Computed values

Crystal; Space group; Method; Cell volume per atom [Å³ per atom]
LaYAl2O6; P4/mmm; RPBE; 10.9
In5BN6; Cm; GFN1-xTB (tight binding); 15.0